Formula & Symmetry & Case & Theory & Remark & Result \\
\hline
H-covered Si(001)-2×1, strained by −1.5% in its plane & - & neutral N atom on Si's site, 2.29 nm² cell & r2SCAN+rVV10 & this method missed its lab check; includes a rearrangement of the surface & segregation energy from the ninth atomic layer to the top atomic layer (negative if favourable) -0.71 eV; segregation energy from the ninth atomic layer to the third atomic layer (between the dimer rows) (negative if favourable) 0.27 eV; segregation energy from the ninth atomic layer to the third atomic layer (under a dimer row) (negative if favourable) -0.59 eV; segregation energy from the ninth atomic layer to the fourth atomic layer (between the dimer rows) (negative if favourable) 0.17 eV; segregation energy from the ninth atomic layer to the fourth atomic layer (under a dimer row) (negative if favourable) -0.25 eV; segregation energy from the ninth atomic layer to the sixth atomic layer (negative if favourable) 0.02 eV \\
Ni(CO)$_4$ adsorbate on delta-Ni$_2$Si(100) indexed with b < a < c, Ni termination, precovered with Cl at 3.8 nm⁻² & - & 1.05 nm² surface supercell & RPBE//rev-vdW-DF2 & the same calculation in rev-vdW-DF2 missed its lab check on clean surfaces; the layer rearranges into a higher form than its reference, and a lower one may exist; it may split as it lands & adsorption energy (negative if bound) -0.51 eV \\
1L MoS$_2$ + 2.9 Cl nm⁻² & - & recoil ejection of Cl from the surface, Cl recoil perpendicular to and away from the surface, site 4.29 Å below the outermost atom, 2 Cl–Mo surface bonds, cell area 1.40 nm², 0 K & r2SCAN molecular dynamics & not checked against measurements; it passes close to another atom & threshold recoil energy 4.66 eV; ratio of the threshold recoil energy to the frozen-atom removal energy 1.34 \\
β-ZrF$_4$(100) bearing one additional ZrF$_4$ unit & - & ligand transfer F* + Zn(C2H5)2 → C2H5* + ZnF(C2H5), which hands C2H5 to the added Zr atom (originally bonded to 6 F), surface unit cell of 1.54 nm² & rev-vdW-DF2//r2SCAN+rVV10 & r2SCAN+rVV10 missed its lab check on barriers; a lower path may exist & activation barrier (from the adsorbed state) 0.35 eV; transition-state energy (relative to the separated reactants) -0.19 eV; reverse barrier (from the adsorbed products) 0.19 eV \\
rhombohedral LaAlO3 & R-3c & N on O's site next to a vacancy of Al, charge +2, C1 symmetry & r2SCAN & - & mean distance from N to 2 O neighbours (for the defect's N) 1.267 Å; net spin moment 0 μB \\
bixbyite In$_2$O$_3$ & Ia$\bar{3}$, #206 & N-vacancy pair (N$_\text{O}$–V$_\text{In}$), In site surrounded by 6 O atoms averaging 2.19 Å away, m$_{tot}$(q = +1) = 1 μB, m$_{tot}$(q = 0) = 2 μB, q = +1 not in its ground-state configuration & HSE06 & one charge is never the lowest (negative U); from an extrapolated curve; such barriers missed their lab check, and real ones can be far lower & Marcus capture barrier (electron capture at charge +1) 0.08 eV \\
Si$_{0.5}$Ge$_{0.5}$(100) with every Si–Ge dimer saturated by OH (on Si) and H (on Ge), adjacent dimers in a row oppositely oriented & - & surface Si atom (bonded to 3 Ge, and to F of the adsorbate; 2.7 Å below the adsorbate-free surface's top heavy atom) beside reacted ClF3 (split into Cl (on Si) and 3 × F (on Si)), surface coverage 0.82 nm⁻² & r2SCAN ΔSCF on r2SCAN+rVV10 geometries & one random arrangement of the alloy; other products may be lower & core-level Si 2p3/2 binding energy (from the vacuum level of the adsorbate-free surface, calibrated to one measured line) 104.72 eV; core-level Si 2p3/2 binding-energy shift (relative to the substrate's own line) 1.09 eV; initial-state part of the Si 2p3/2 shift (relative to the substrate's own line) 0.78 eV; final-state (screening) part of the Si 2p3/2 shift (relative to the substrate's own line) 0.31 eV \\
a-Al$_2$O$_3$/a-In$_3$GaZn$_2$O$_8$ stack & - & O atom (bonded to 3 Al at 1.79 to 1.82 Å; 2.4 Å from the defect's centre; 5.0 Å into the amorphous Al2O3 from the interface) at an O vacancy (charge +2; 4.2 Å into the amorphous Al2O3 from the interface) in a stack & r2SCAN ΔSCF on HSE06 geometries & atoms' shifts narrowly missed their lab check; one small model of the interface; includes a wider rearrangement of the stack; an unsure alignment & core-level O 1s binding-energy shift (relative to the mean line inside the amorphous Al2O3 without the defect) 1.04 eV \\
antipolar orthorhombic (Pbca) Hf0.5Zr0.5O2 with Gd on 6.25% of the cation sites and compensating vacancies on 1.56% of the O sites & - & clamped to the polar phase's (001) plane at +2% biaxial strain, in its own lowest orientation, one quasi-random Hf15Zr15Gd2O63 cell & PBEsol & not checked against measurements; 4f levels left out & calculated band gap (counting any defect levels) 3.55 eV \\
WSi2 & - & step along [001] on the (110) surface, C11b structure, unreconstructed, one layer high, from the vicinal (320) surface with terraces 11.3 Å wide, mean over the Si atoms with 6 neighbours within 3.13 Å & PBEsol & - & outward displacement from the bulk site (normal to the vicinal surface) 0.02 Å; mean change in its bond lengths from the bulk -0.1 % \\
Ru diffusion along the coincidence interface of Cu(111) with two sheets of graphene & - & coincidence lattice of 12:13 surface meshes, azimuthal rotation 16.1°, graphene strained by -1.5% and -1.5% & r2SCAN+rVV10 & the same calculation in r2SCAN missed its lab check; an idealized interface & activation energy including any defect formation (along [-101]) 1.98 eV; activation energy including any defect formation (along [1-21]) 1.98 eV; activation energy in the easiest direction minus the bulk's -0.54 eV; activation energy in the easiest direction minus the bulk's, plus the segregation energy -0.39 eV \\
dissociation of [Fe(C$_3$H$_4$N$_2$)$_2$(H$_2$O)$_4$]³⁺ into [Fe(C$_3$H$_4$N$_2$)$_2$(OH)(H$_2$O)$_3$]²⁺ and H⁺ in water & - & ligand, in any protonation state: imidazole & ωB97M-V/SMD//B3LYP-D4 with 12 explicit outer waters & this method missed its lab check; the method's mean absolute error on like measurements is 1.6 log units & pKa at 25 °C 3.3; standard Gibbs energy of reaction at 25 °C 19.1 kJ/mol \\
amorphous InGaZnO4 with 6.9 OH per nm² & - & band of the antisymmetric C-H stretch of CH3 bonded to Si (the higher in wavenumber of 2 such; 3 modes per cell) at the reacting site after the step O-H* + O-SiMe2(NMe2)* → (O)2SiMe2* + HNMe2 (earlier: SiMe2(NMe2)2 binds at O-H and loses NMe2 as HNMe2), 1.2 nm² cell & PBEsol & not checked against measurements; one small patch, and a learned potential made the glass; the product may have lower forms; rough, from few k-points & infrared intensity (per cell, summed over both in-plane directions) 38 km/mol \\
In-Ga-Zn oxide (amorphous, 1:4:1 metal atomic ratio) & - & Ga atom (bonded to 4 O; 3.02 Å from the defect) at an O vacancy holding two H (charge +2; as one H on metal and a hydroxyl; the missing O was bonded to 2 Ga and 1 Zn; nearest metals Ga at 1.9 Å, Ga at 2.2 Å, Zn at 2.6 Å, Ga at 3.0 Å and Ga at 3.6 Å) & r2SCAN & not checked against measurements; a learned potential made the glass; without the cell's charged background, about 0.2 eV higher per unit of positive charge; with the core hole its sign may differ & initial-state Ga 1s binding-energy shift (relative to its element's mean in the defect-free film) 0.25 eV; initial-state Ga 1s binding-energy shift (relative to the same atom without the defect) 0.33 eV \\
amorphous In-Zn oxide (In:Zn = 1:2) & - & O atom (bonded to 1 In and 3 Zn; 3.23 Å from the defect) at interstitial H (charge -1; as H on metal; nearest metals Zn at 1.6 Å, In at 2.2 Å, Zn at 2.4 Å, In at 3.1 Å and Zn at 3.1 Å) & LAK on r2SCAN geometries & such values missed their lab check; a learned potential made the glass; usually not the lowest form at this charge & quadrupole coupling C_Q of ¹⁷O -0.71 MHz \\
hydroxylated α-cristobalite SiO$_2$(101) with 4.9 single silanols per nm² & - & etch step (*O)3Si(OH) + HF(g) + HF(g) → (*O)3SiF + HF(g) + H2O(g) (HF replacing OH, with a second HF as the proton's relay), surface unit cell of 1.63 nm² & ωB97M-V//r2SCAN+rVV10 & not checked against measurements & co-adsorption energy of both molecules before reaction (negative if bound) -1.20 eV \\
zinc blende ZnO with Al on 8.33% of the cation sites and compensating vacancies on 4.17% of the cation sites & - & stress-free, one quasi-random Zn42Al4O48 cell & HSE06 on r2SCAN+rVV10 geometries & this method missed its lab check & calculated band gap (counting any defect levels) 2.30 eV \\
16-formula-unit anatase TiO$_2$ cell containing 1 substitutional Er_Ti and 1 interstitial H_i & - & zero-stress geometry in Pm, lowest-energy atomic arrangement found, directions of the perfect anatase cell, taking a ≤ b & LDA & not checked against measurements; includes local shifts around the defects & mean polar displacement of Ti along a 0.000 Å; mean polar displacement of Ti along b 0.003 Å; mean polar displacement of Ti along c 0.003 Å; ionic polarization from formal charges 0.8 μC/cm² \\
copper-doped ZnSe (F-43m) with a dopant concentration of 6.9×10²⁰ atoms/cm³ (3.12% of the zinc replaced) & - & periodic dopants in the neutral charge state, lattice vectors of the r2SCAN-relaxed undoped host, spin-orbit effects omitted & r2SCAN & not checked against measurements; its carriers are neither clearly free nor bound; the valence band edge is ill-defined & calculated mean energy of the minority-spin impurity band in the gap (above the valence band edge) 0.13 eV; calculated bottom of the minority-spin impurity band in the gap (above the valence band edge) 0.03 eV; calculated top of the minority-spin impurity band in the gap (above the valence band edge) 0.24 eV; filling of the minority-spin impurity band in the gap 54 %; share on Cu of the minority-spin impurity band in the gap 38 %; share on Cu's neighbors of the minority-spin impurity band in the gap 25 % \\
the aqueous cleavage of the Si-Si bond of Si(SiH3)F2-SiH3 (a cluster model of silicon) by F⁻ & - & 2 further explicit waters, etchant at 1 mol/L, an alternative to the lowest path found, associative path & r2SCAN-D4/SMD//B3LYP-D4 & this method missed its lab check; rough, as a constrained structure stands in for a saddle & Gibbs energy barrier at 25 °C (largest rise from the reactants or any minimum reached first) 62.6 kJ/mol \\
In-Ga-Zn oxide (amorphous, 3:2:1 metal atomic ratio) & - & In atom (bonded to 5 O; to 6 O without the defect; 2.42 Å from the defect) at an O vacancy (charge +2; the missing O was bonded to 2 In and 1 Ga; nearest metals Ga at 2.1 Å, In at 2.4 Å, In at 2.4 Å, In at 3.5 Å and Ga at 3.7 Å) & r2SCAN & not checked against measurements; a learned potential made the glass; without the cell's charged background, about 0.2 eV higher per unit of positive charge; with the core hole its sign may differ & initial-state In 1s binding-energy shift (relative to its element's mean in the defect-free film) 0.65 eV; initial-state In 1s binding-energy shift (relative to the same atom without the defect) 0.55 eV \\
rutile O$_2$Ti & - & Co-for-Ti substitution, q = +1, S = 1, approximate C1 symmetry & DD-PBE0 on HSE06 geometries & this charge is never the stable one & net spin on all the Co atoms 0.55 electrons; net spin on all the O atoms 1.52 electrons; net spin on all the Ti atoms -0.07 electrons \\
hydroxylated monoclinic HfO2(-111), with 2.3 terminal OH, 2.3 bridging OH and 2.3 H2O per nm² & - & reaction O-H* + AlCl3 → O-AlCl2* + HCl (first ligand exchange), 1.31 nm² cell & transition-state theory on rev-vdW-DF2//r2SCAN+rVV10 & r2SCAN+rVV10 missed its lab check on barriers; other bonds change too; the products lie above the transition state & log10 of the rate constant of crossing the barrier in s⁻¹ (from the adsorbed state, 100 °C) 5.8; log10 of the rate constant of crossing the barrier in s⁻¹ (from the adsorbed state, 200 °C) 7.3; log10 of the rate constant of crossing the barrier in s⁻¹ (from the adsorbed state, 300 °C) 8.2; log10 of the rate constant of crossing the barrier in s⁻¹ (from the adsorbed state, 400 °C) 8.9 \\
o-phase Hf$_{0.5}$Zr$_{0.5}$O$_2$(100) on an amorphous SiO$_2$ layer & - & Si atom (bonded to 4 O at 1.59 to 1.80 Å; 2.7 Å from the defect's centre; 4.5 Å into the amorphous SiO2 from the interface) at an O vacancy (charge +2; 5.7 Å into the amorphous SiO2 from the interface) in a stack & HSE06 ΔSCF & atoms' shifts narrowly missed their lab check; one small model of the interface; the alloy is an ordered stand-in; includes a wider rearrangement of the stack; the frozen core made Si's shifts 12% too large in test molecules & core-level Si 2p binding-energy shift (relative to the mean line inside the amorphous SiO2 without the defect) 1.23 eV \\
gallium on the hafnium site near the interface of a-HfO$_2$ on a-InGaZnO$_4$ & - & layer: amorphous HfO$_2$, distance from interface 2: 0.6 Å, bonded atoms: 8 O & HISS & one site in one model; involves a charge at which the stack's own anions bond to each other; the same calculation in HSE06 missed its lab check & effective correlation energy U (charge 0) -0.46 eV \\
pristine Au(111) surface & - & reaction SiH2Cl2 → SiH2Cl* + Cl* (dissociative adsorption), surface cell area 1.16 nm² & RPBE//r2SCAN+rVV10 & not checked against measurements & adsorption energy before reaction (negative if bound) 0.35 eV; reaction energy (from the separated reactants to the product) 1.22 eV \\
amorphous In-Ga mixed oxide with a molar In-to-Ga ratio of 1:5 & - & In atom (bonded to 5 O and 1 H; to 6 O without the defect; 2.01 Å from the defect) at an O vacancy holding one H (charge +1; as H on metal; the missing O was bonded to 1 In and 2 Ga; nearest metals Ga at 2.0 Å, In at 2.1 Å, Ga at 3.0 Å, Ga at 3.1 Å and Ga at 3.6 Å) & HSE06 on r2SCAN geometries & such values missed their lab check, which had only other elements; a learned potential made the glass & quadrupole coupling C_Q of ¹¹⁵In 219 MHz \\
Ni3Si & Pm-3m & Rh migration by the vacancy mechanism, on Ni's site, paired with a vacancy of Ni & RPBE on r2SCAN geometries & the same calculation in r2SCAN missed its lab check; an upper bound & activation energy of diffusion at a fixed vacancy concentration 0.95 eV \\
alpha-Al$_2$O$_3$ & - & Pd-for-Al substitution, charge 0, spin 1/2, about C1 symmetry, nucleus: Al with 6 O at 1.85 to 1.98 Å, 2.81 Å from the atom with the most spin & HSE06 & the isotropic part lacks core polarization & isotropic ²⁷Al hyperfine coupling a -5.03 MHz; axial ²⁷Al hyperfine coupling b (A∥ = a + 2b) 0.62 MHz \\
monoclinic O$_2$Zr & P2$_1$/c, #14 & Se-for-O substitution, O site surrounded by 3 Zr atoms averaging 2.09 Å away, m$_{tot}$(q = +2) = 0 μB, m$_{tot}$(q = +1) = 1 μB, q = +2 not in its ground-state configuration & HSE06 & it has rearranged away from the named sites; one charge is never the lowest (negative U); the host also self-traps holes; such values missed their lab check & emission width at 0 K (hole capture at charge +1) 0.51 eV \\
dimer-reconstructed Si(100)-(2×1) surface with each dimer atom capped by one F & - & etch step (*Si)2(*SiF)GeF + F(g) → (*Si)(*SiF)GeF2 + *Si• (F• breaking the Ge-Si back bond, from the Ge side; Ge in place of the reacting Si atom), surface unit cell of 1.18 nm² & HSE06-D3(BJ)//r2SCAN+rVV10 with a CCSD(T) cluster correction & not checked against measurements; its electronic state is in doubt & reaction energy (from the separated reactants to the product) -2.60 eV \\
GaAs(100)-(2×2), ending in As-S pairs & - & recoil ejection of S from the surface, outward normal recoil of S (2 S-Ga, 1 S-As surface bonds, depth 0.35 Å below the top atom), cell area 1.28 nm², 0 K & PBEsol on r2SCAN geometries & not checked against measurements & frozen-atom removal energy (to take neutral S far away with every atom frozen) 6.23 eV \\